First-principles data

| formula | space group | case | theory | result |
|---|---|---|---|---|
| Ni$_3$La$_7$ | P6$_3$mc | substitutional Pd on the Ni site, Pd doping level: 8.33% | GGA-PBE | lattice constant a 10.12 Å; lattice constant c 6.500 Å; mean distance from the doped site to its 6 nearest neighbours 3.024 Å; change in volume per atom 0.677 % |
| ordered W$_{0.75}$Mo$_{0.25}$O$_3$ | Pmm2 | - | GGA-PBE | lattice constant a 5.342 Å; lattice constant b 10.69 Å; lattice constant c 4.030 Å |
| Al$_2$NP | R3m | substitutional S on the P site, sublattice concentration 1/7 | GGA-PBEsol | lattice constant a 3.431 Å; lattice constant c 17.42 Å; mean distance from the doped site to its 4 nearest neighbours 2.301 Å; change in volume per atom -1.128 % |
| V$_2$NbTaO$_{10}$ | P4 | - | GGA-PBEsol | lattice constant a 6.793 Å; lattice constant c 4.002 Å |